[PBE0-D3(BJ) on r²SCAN+rVV10 geometries] HfAl2O5 in non-crystalline form, reaction Al-O + NH3 → Al-NH2 + H-O of one molecule with one Al-O bond, at one 1.83 Å bond picked for a low transition state and for a low product, with the attacked Al bonded to 4 O, and the leaving O to 2 Al and 1 Hf at angles of 109° and 132° to the bond (remark: the same calculation in r2SCAN+rVV10 missed its lab check on reaction energies; a learned potential made the glass; other bonds change too; the search is unsure in glasses with a metal): ΔEr with respect to the isolated gas molecule and the empty glass host (exothermic if < 0) = -0.20 eV
[r²SCAN+rVV10] SiHCl3/m-ZrO2(-111) adsorption system, fluorinated surface with 18.0 fluorine atoms/nm², molecularly adsorbed at 0.75 per nm² (remark: the surface is metastable, as it has a lower form): slab deformation energy = 0.04 eV, deformation energy of the adsorbate = 0.01 eV, ΔE_int of the deformed adsorbate and slab = -0.51 eV, ΔEc,nl on adsorption (nonlocal dispersion term) = -0.31 eV, ΔZPE of adsorption = 0.02 eV, highest harmonic wavenumber of the adsorbate = 2331 1/cm
[r2SCAN] CaF2 (110) (space group Fm-3m, cubic), fluorite-type structure, 15.4 Å slab, with a stepped cut in a cell of 3.84 × 10.87 Å, for the Ca atom 1.93 Å below the outermost atom: partial charge from Bader analysis = 1.69 e, closest Ca-F contact = 2.294 angstrom
[rev-vdW-DF2//r²SCAN+rVV10] Si(100)-(2×1), with one H on each dimer atom, etch step (*Si)2(*SiH)SiH + HCl(g) → (*Si)2SiHCl + *SiH2 (HCl breaking the Si-Si dimer bond; biaxially strained by -2%), 1.14 nm² cell (remark: r2SCAN+rVV10 missed its lab check on barriers): activation energy from the adsorbed state = 1.23 eV, relative TS energy (separated reactants = 0) = 1.08 eV, reverse activation barrier = 1.92 eV, overall reaction barrier, taken as the greatest climb from any state to one after it = 1.23 eV
[HSE06 on r²SCAN geometries] am-InGaZnO4, O atom (bonded to 1 In, 1 Ga and 2 Zn; 3.89 Å from the defect) at interstitial H (charge -1; as a hydroxyl; nearest metals Ga at 2.5 Å, Ga at 2.7 Å, In at 2.8 Å, Ga at 3.2 Å and Zn at 3.2 Å) (remark: such values missed their lab check; a learned potential made the glass; it may ionize in a larger cell; metals trap two of the electrons, and in HSE06 such forms are almost never as stable as charge +1; includes a lasting rearrangement of the glass): ¹⁷O quadrupole coupling constant (C_Q) = 3.32 MHz
[HSE06 ΔSCF on r²SCAN geometries] non-crystalline In–Ga–Zn oxide with [In]:[Ga]:[Zn] = 1:3:2, Ga atom (neighbours O at 1.81, 1.82 and 1.87 Å; H at 1.65 Å; nearest metal Ga at 2.81 Å; 1.65 Å from the defect) at an O vacancy holding one H (charge +1; as H on metal; the missing O was bonded to 3 Ga; nearest metals Ga at 1.7 Å, Ga at 2.0 Å, Ga at 2.2 Å, Ga at 3.5 Å and Ga at 3.5 Å) (remark: not checked against measurements; a learned potential made the glass; without the cell's charged background, about 0.2 eV higher per unit of positive charge): Ga 2p XPS binding energy shift vs. the mean over Ga atoms in the defect-free film = 0.25 eV
[optB88-vdW//rev-vdW-DF2] reaction Al(Me-amd)* → Al* + Me-amd* on Rh(111), Me-amd: N,N'-dimethylacetamidinate (remark: the same calculation in rev-vdW-DF2 missed its lab check): ETS − EIS, with the adsorbed reactant as initial state = 0.79 eV
[r²SCAN+rVV10] clean NiAl(110) surface after uptake of 26.0 H atoms/nm², 0.92 nm² slab cell (remark: a rebuilt layer, which a real surface needn't reach; from a provisional projection): mean H-Al ICOHP (added H bonded to 1 Al and 1 Ni) = -3.24 eV, mean H-Al bond order ICOBI (added H bonded to 1 Al and 1 Ni) = 0.42, mean H-Ni ICOHP (added H bonded to 1 Al and 1 Ni) = -1.68 eV, mean H-Ni bond order ICOBI (added H bonded to 1 Al and 1 Ni) = 0.23